Computed values

With r²SCAN, we obtain for BaMgZn2Al2 (P-3m1) a lattice parameter a of 4.464 Å and a unit-cell parameter c of 7.949 Å.